Simulation summary

* PuGe$_3$ [#221]: r2SCAN largest sphere-integrated spin magnetisation 4.86 μ_B
* CaCr$_2$(P$_2$O$_7$)$_2$ [#1]: r2SCAN+U largest sphere-integrated spin magnetisation 2.43 μ_B